Ga2YN3 [Immm] by optB88-vdW → atomic volume 11.7 Å3/atom